MACE-MPA-0 (machine-learned potential) run on perovskite YRuO3, biaxial ε_∥ = +0.8%, (010) plane finished: lowest zone-centre optic mode frequency (negative when imaginary) = 61.87 1/cm
HSE06 run on SnGeCO6 (P312) finished: atomic volume = 8.9 Å^3/atom
GAM run on AgNiP (P-6m2) (remark: doubtful: it relaxed to a cell whose proportions differ from the given one's by over 8%) finished: atomic volume = 15.7 Å^3/atom
BEEF-vdW run on Au2AgPd2Sn (P-4m2), at the lattice parameters of Au2AgIn2Sn finished: average DOS within approximately ±0.2 eV of the Fermi level = 0.485 states/eV per atom